Formula  Symmetry  Case  Theory  Calculated direct gap E_g,dir [eV]
Ag2AsSe3 (100)  Imm2, #44  9.1 Å film  hybrid DFT (HSE06)  1.386